Crystal; Space group; Functional; Result
triclinic CaSrN₂H; No. 2; r2SCAN meta-GGA; mean separation ⟨d⟩ between calcium and its 7 closest neighbors 2.476 Å
monoclinic Ti₂CaSrF₁₀; No. 5; HSE06 hybrid DFT; "mean separation ⟨d⟩ between calcium and its 7 closest neighbors 2.356 Å; mean separation ⟨d⟩ between strontium and its 7 closest neighbors 2.468 Å"